DFT results

| Formula | System | Theory | Remark | Mean bond distance of the stretching bonds [Å] |
|---|---|---|---|---|
| SiO$_{2}$ (amorphous, surface OH: 4.1 nm⁻²) | band of the antisymmetric C-H stretch of CH3 bonded to N (mixed with the symmetric C-H stretch of CH3 bonded to C; antisymmetric C-H stretch of CH2 bonded to C and N; the lower in wavenumber of 2 such; one mode per cell) at the reacting site after the step (O)2Hf(NEtMe)2* + H2O → (O)2Hf(NEtMe)(OH)* + HNEtMe (earlier: Hf(NEtMe)4 binds at O-H and loses NEtMe as HNEtMe, then the grafted group loses NEtMe as HNEtMe to another O-H), cell covering 1.5 square nanometres | rev-vdW-DF2 | one small patch, and a learned potential made the glass; the product may have lower forms | 1.108 |
| β-Si$_{3}$N$_{4}$(0001) surface terminated with 6.0 NH$_{2}$ and 6.0 NH per nm² | band of the antisymmetric C-H stretch of CH2 bonded to two C (mixed with the antisymmetric C-H stretch of CH3 bonded to C; one mode per cell) at the reacting site after the step N-H* + Si(nPr)(OMe)3 → N-Si(nPr)(OMe)2* + MeOH, cell covering 1.5 square nanometres | DFT (PBEsol) | the product may have lower forms | 1.106 |
| clean ($\bar{1}$11) surface of HfO$_{2}$ in the monoclinic phase | band of the Hf-F stretch of F bonded to Hf and Mo (mixed with the symmetric Mo-F stretch of F bonded to Hf and Mo; the highest in wavenumber of 3 such; one mode per cell) at the reacting site after the step MoF6 → MoF5* + F*, cell covering 1.3 square nanometres | DFT (PBEsol) | other bonds also changed, which the equation doesn't show; the product may have lower forms | 2.109 |